Calculated properties

formula, symmetry, system, functional, remark, result
AlAs, F-43m, "antiphase boundary on (110), after sliding sideways from the ideal structure, under 2% compressive biaxial strain in the plane", LDA on r2SCAN geometries, not checked against measurements, fault energy per unit area 942 mJ/m²
Pd, #225, "three-layer twin on (111), both faces together", RPBE on r2SCAN geometries, not checked against measurements, fault energy per unit area 124 mJ/m²
the intrinsic stacking fault on (111) in a random zinc-blende ZnSe0.25S0.75 alloy, -, without segregation, PBEsol on r2SCAN geometries, the same calculation in r2SCAN missed its lab check, SFE 13.9 mJ/m²
BP, #216, shifted (110) antiphase boundary, HSE06 on r2SCAN geometries, not checked against measurements, fault energy per unit area 1828 mJ/m²
GaAs, #186, "prismatic SF lying in the (11-20) plane, with a shift of 1/2[1-101]", HSE06 on r2SCAN geometries, not checked against measurements, fault energy per unit area 440 mJ/m²
Cu3Au, #221, "(111) superlattice intrinsic stacking fault, with a shift of 1/3[-1-12], under 2% compressive biaxial strain in the plane", PBEsol on r2SCAN geometries, the same calculation in r2SCAN missed its lab check, fault energy per unit area 44.5 mJ/m²
CdS, P63mc, inversion domain boundary of the type IDB* on (11-20), HSE06 on r2SCAN geometries, not checked against measurements, fault energy per unit area 110 mJ/m²
AlN, P63mc, "inversion domain boundary of the type IDB* on (10-10), under 2% tensile biaxial strain in the plane", LDA on r2SCAN geometries, not checked against measurements, fault energy per unit area 193 mJ/m²
CdTe, #216, "(111) intrinsic stacking fault, with 10×10²⁰ free holes per cm³", HSE06 on r2SCAN geometries, not checked against measurements; the cell has little or no gap, fault energy per unit area 10.0 mJ/m²
intrinsic stacking fault (ISF) on (111) in random fcc Ag0.917Mg0.083, -, without segregation, PBEsol on r2SCAN geometries, the same calculation in r2SCAN missed its lab check, SFE 17.0 mJ/m²
SiC, #186, "stacking fault with Zhdanov notation (4,2) on (0001), 4H polytype, Zhdanov numbers counted towards the Si face", LDA on r2SCAN geometries, not checked against measurements, fault energy per unit area 7.4 mJ/m²
CdSe, P63mc, I3 (T2) stacking fault on (0001), PBEsol on r2SCAN geometries, not checked against measurements, fault energy per unit area -3.1 mJ/m²
intrinsic stacking fault (ISF) on (111) in random fcc Al0.833Zn0.167, -, without segregation, PBEsol on r2SCAN geometries, the same calculation in r2SCAN missed its lab check, SFE 152 mJ/m²
InP, #216, "(110) antiphase boundary, after sliding sideways from the ideal structure, with 10×10²⁰ free holes per cm³", PBEsol on r2SCAN geometries, not checked against measurements, fault energy per unit area 271 mJ/m²
ZnSe, #216, "(111) intrinsic stacking fault, under 3% compressive strain along the plane's normal, counting the work against that constant stress", r2SCAN, not checked against measurements, fault energy per unit area 29.3 mJ/m²
TiN, Fm-3m, coherent twin boundary through the cations on (111), LDA on r2SCAN geometries, not checked against measurements, fault energy per unit area 414 mJ/m²